HSE06 ΔSCF on r²SCAN+rVV10 geometries run on amorphous InGaZnO4 with 6.9 OH per nm², F atom (in C5HF6O2; bonded to C; one of 6 alike) of reacted hexafluoroacetylacetone (enol) (split into C5HF6O2 (on Ga) and H (on O)), coverage 0.86 per nm² (remark: not checked against measurements; one small patch, and a learned potential made the glass; the surface is metastable, as it has a lower form; other products may be lower) finished: core-level F 1s binding-energy shift (relative to F bonded to C in gaseous Hhfac, a mean over 6 such atoms) = -0.96 eV
RPBE//rev-vdW-DF2 run on elementary step Ta(CH3O)5(NH2)(ad) → Ta(CH3O)4(NH2)(ad) + CH3O(ad) on ε-TaN(10-11) terminated by N atoms (remark: this method puts whole depositions too far uphill; a bond is so stretched that an adsorbate may be little more than its pieces) finished: reaction energy (each species adsorbed separately) = -2.01 eV
DFT-r2SCAN run on oxygen vacancy near the a-HfO2/a-Al2O3 interface, 4.1 Å into the amorphous HfO2 from interface 1, at a site bonded to 3 Hf (remark: one site in one model; the glass itself may hold the carrier; the same calculation in HSE06 missed its lab check) finished: transition level above valence band of amorphous HfO2 (0/-1) = 4.11 eV, transition level above valence band of amorphous HfO2 (-1/-2) = 4.31 eV
DFT-r2SCAN run on HfN (Fm-3m), Nb migration by the interstitial mechanism finished: Bader charge of Nb (at the transition state) = 0.82 e, magnetic moment of Nb (at the transition state) = 0 μB, relaxation volume (at the transition state) = 28.2 Å³, shortest Nb-N distance (at the transition state) = 1.90 Å, shortest Nb-Hf distance (at the transition state) = 2.35 Å
DFT-PBEsol run on Zn_4 adsorbed on F-covered α-cristobalite SiO2(101) (4.9 F/nm²), unreacted with the surface (remark: the same calculation in r2SCAN+rVV10 missed its lab check; the flat form may be barely stable, or a saddle; the flat form isn't level) finished: energy of the heaped or upright form less the flat-lying form = -0.71 eV
DFT-HSE06 run on h-boron nitride (#194), H interstitial complexed with substitutional O on the N site (H(i)–O(N)), at the measured lattice, charge +1, spin 1/2, about Cs symmetry, nucleus: N with 3 B at 1.46 Å, 1.81 Å from the atom with the most spin finished: net p spin on the atom (in its PAW sphere) = 0.114 electrons
DFT-r2SCAN run on quartz-type germanium dioxide, interstitial Pd diffusion, path: the lowest for long-range travel along one line, charge +2 (remark: a rival form or path lies close; not checked against measurements) finished: migration barrier at a hydrostatic volume change of -1.5% = 0.927 eV, migration barrier at a hydrostatic volume change of +1.5% = 0.864 eV, migration barrier at -2% biaxial strain in the (001) plane = 0.925 eV, migration barrier at +2% biaxial strain in the (001) plane = 0.885 eV, migration barrier at -1% strain under uniaxial stress along [100] in the most favourable orientation = 0.932 eV, migration barrier at +1% strain under uniaxial stress along [100] in the most favourable orientation = 0.904 eV
DFT-HSE06 run on bixbyite In2O3 (Ia-3), N on O's site next to Zn on In's site, charge +2, spin 1, on the In site with 6 O at a mean 2.19 Å, about C1 symmetry, nucleus: In with 5 O at 2.10 to 2.17 Å, 2.64 Å from the atom with the most spin (remark: the isotropic part lacks core polarization) finished: isotropic ¹¹⁵In hyperfine coupling a = -8.67 MHz, axial ¹¹⁵In hyperfine coupling b (A∥ = a + 2b) = 5.09 MHz
r²SCAN+rVV10 run on H-covered GaAs(110) at a coverage of 5.9 H atoms/nm², starting from the clean surface, 1.35 nm² cell finished: mean Bader charge before the modification (surface As bonded to 1 H of the added atoms) = -0.63 e, mean Bader charge after the modification (surface As bonded to 1 H of the added atoms) = -0.32 e, mean length of the intact back bonds to Ga before the modification (surface As bonded to 1 H of the added atoms) = 2.435 Å, mean length of the intact back bonds to Ga after the modification (surface As bonded to 1 H of the added atoms) = 2.457 Å
DFT-r2SCAN run on alpha-alumina, substitutional Si on the Al site complexed with substitutional Ga on the Al site (Si(Al)–Ga(Al)), charge -1, atom: O with 1 Si at 1.79 Å and 2 Al at 1.82 to 1.86 Å, 1.8 Å from the defect finished: Bader charge of O (ground state) = -1.65 e, change in the Bader charge of O (from the perfect crystal) = 0.03 e
DD-PBE0 on r²SCAN geometries run on Ir interstitial in a-Y2Si2O7, charge 0, mean over cells' lowest sites (remark: not checked against measurements; a learned potential made the glass; the glass settled further in some cells) finished: solution energy (against a free Ir atom) = -2.32 eV
r²SCAN+rVV10 run on a-HfSiO4, reaction Si-O + NH3 → Si-NH2 + H-O of one molecule with one Si-O bond, at one 1.6 Å bond picked for a low transition state, with the attacked Si bonded to 4 O, and the leaving O to 2 Si at an angle of 130° to the bond, with the molecule beside it, before it reacts (remark: a learned potential made the glass; other bonds change too) finished: distance from the attacked Si to the leaving O = 1.61 Å, distance from the attacked Si to the molecule's N = 4.39 Å, distance from the molecule's N to the transferred H = 1.03 Å, distance from the leaving O to the transferred H = 2.81 Å